Within PBE+D3(BJ), CsRbI2 (P4/mmm) is found to have a formation enthalpy of -1.8 eV per atom.

Within DFT-LDA, O$_{8}$Si$_{3}$Zr (#10) is found to have a formation enthalpy of -3.2 eV per atom.

Within MACE-MPA-0 (machine-learned potential), AgCoGa$_{2}$ (#38) is found to have a formation enthalpy of 0.0 eV per atom.

Within r2SCAN meta-GGA, layered perovskite KLaO$_{4}$Ti is found to have a formation enthalpy of -3.3 eV per atom.